## GaZnScMg (Pmmm)
SCAN+rVV10 results
heat of formation: -0.45 eV/atom